1. L12 NbRu3 in Pm-3m, Zr substituting for Ru, 1 in 24: r2SCAN lattice parameter a 3.897 Å, ⟨d⟩ from the doped site to its 12 NNs 2.853 Å, volumetric strain based on volume per atom 1.938 %